{"formula": "H at an interstitial site in amorphous In-Sn-Zn oxide (In:Sn:Zn = 1:1:1 at. ratio)", "case": "sample average", "xc": "r²SCAN", "remark": "a learned potential made the glass; the activation energy is too high, to judge by measurements on In-Ga-Zn oxides", "long-range migration enthalpy Em from the ground-state site, q = +1 [eV]": 1.34}
{"formula": "interstitial H in amorphous In-Ti oxide (In:Ti = 5:1)", "case": "155-atom sample no. 2", "xc": "HSE", "remark": "a learned potential made the glass; the activation energy is too high, to judge by measurements on In-Ga-Zn oxides", "long-range migration enthalpy Em from the ground-state site, q = +1 [eV]": 1.55}
{"formula": "H_i defect in amorphous In-Si oxide, cation ratio In:Si = 14:1", "case": "sample average", "xc": "r²SCAN", "remark": "a learned potential made the glass; the activation energy is too high, to judge by measurements on In-Ga-Zn oxides", "long-range migration enthalpy Em from the ground-state site, q = +1 [eV]": 1.28}